Ta2MoPd (P4/mmm) | EAM (force field) | B0 214 GPa
Sc5AuAl4 (P4/mmm) | PBEsol | B0 87 GPa
Mg5Zr4 (I4/mmm) | SevenNet-l3i5 (machine-learned potential) | B0 56 GPa
HfCoGe (P-62m) | SevenNet-l3i5 (machine-learned potential) | B0 167 GPa
CrMn2Co (P4/mmm) | PBEsol (remark: doubtful) | B0 195 GPa
CoPtNi2Al2 (P4mm) | PET-OMat-S (machine-learned potential) | B0 172 GPa
Ba3FeSb2O6 (P-3m1) | PBEsol (remark: not the ground state) | B0 84 GPa
V2MoGe2 (P4/mbm) | PBEsol | B0 195 GPa
LaCuIn3 (Fmm2) | PBEsol | B0 72 GPa
NiPt7Sn8 (P-3m1) | PBEsol | B0 145 GPa
Ba2Ir2Al7In (P2/m) | PET-OMat-S (machine-learned potential) | B0 55 GPa
Hf3Zr3GaBi2 (P-62m) | PBEsol | B0 116 GPa
YGe2TaO8 (I-4m2) | PBEsol | B0 199 GPa
AuAg4 (R-3m) | PET-OMAD-S (machine-learned potential) | B0 123 GPa
U3Ga5 (Cmmm) | PET-OMat-S (machine-learned potential) | B0 82 GPa
Cs2MoOCl5 (I4mm) | PBEsol | B0 11 GPa
Cs2AlHF4 (P4/mmm) | SevenNet-l3i5 (machine-learned potential) | B0 22 GPa
HfIrGe (P63mc) | PBEsol | B0 177 GPa
Sc4FeRh3 (I4/mmm) | PBEsol | B0 149 GPa
La4Co2PdAuC2 (I4/mmm) | PET-OMat-S (machine-learned potential) | B0 91 GPa
BaMgSi (Pnma) | PBEsol | B0 39 GPa
Ti2Al3 (P4/m) | EAM (force field) | B0 134 GPa
Mg3ZrTa2Zn3Sn3 (P-1) | r2SCAN | B0 97 GPa
Nb4Mo3Cr (P4/mmm) | PBEsol | B0 228 GPa
Nb5Mo4Cu (P4/mmm) | MACE-MPA-0 (machine-learned potential) | B0 222 GPa
Fe9AlGa2 (P-3m1) | SevenNet-l3i5 (machine-learned potential) | B0 186 GPa
Sr3Mg2Au3Sn (Amm2) | PET-OMAD-S (machine-learned potential) | B0 46 GPa
Y2Hf2N3 (C2/m) | PBEsol | B0 167 GPa
Ba2SrCu3As3 (R32) | PBEsol | B0 61 GPa
Ag4Si (P-421c) | PBEsol | B0 101 GPa
Li2YO6I (R-3) | SevenNet-l3i5 (machine-learned potential) | B0 110 GPa
Sr2ZnNAs (P21/m) | PET-MAD-S 1.6 (machine-learned potential) | B0 54 GPa